Formula  Symmetry  Theory  Remark  Intrinsic carrier density at room temperature [cm^-3]  Intrinsic carrier density at 600 K [cm^-3]  Intrinsic carrier density at 900 K [cm^-3]
Bi2S3  R-3m  r2SCAN+SOC  The undoped crystal's own electrons and holes change the coefficient by 10 μV/K or more up to 10¹⁹ per cm³ at 600 K and up to 10²⁰ at 900 K, and the second set's often at heavier doping and lower temperature too. Those values, of which some even have their sign reversed, hang on the gap, and on giving electrons and holes the same relaxation time. r2SCAN usually makes a gap too narrow. HSE06 gives these bands a gap of 0.61 eV  4e+15  7.6e+17  6.7e+18